Simulation summary

orthorhombic Si3CGe2 [Imm2] / DFT-PBEsol / formation energy: 0.2 eV per atom
monoclinic SnGeSeS3 [Pm] / optB88-vdW / formation energy: -0.4 eV per atom